formula & symmetry & case & method & static dielectric constant \\
\hline
CaCdSi2O6 & P4/mmm & 1 + 1 superlattice & DFT-PBEsol & 25.3 \\